SnNi2Pu2 (P4/mbm, tetragonal)
functional: DFT-r2SCAN
electric field gradient Vzz at Ni: 5.54 ×10²¹ V/m²
Ni quadrupolar asymmetry parameter ηQ: 0.13
Ni NQCC (absolute value): 21.7 MHz
highest zero-field quadrupole resonance frequency of the Ni nuclei: 10.9 MHz
electric field gradient Vzz at Sn: 6.33 ×10²¹ V/m²
Sn quadrupolar asymmetry parameter ηQ: 0.00

Li4CuNpO6 (C2)
functional: DFT-r2SCAN
shortest Cu–O distance: 1.96 angstrom
shortest Np–O distance: 1.98 angstrom
shortest Li–O distance: 2.05 angstrom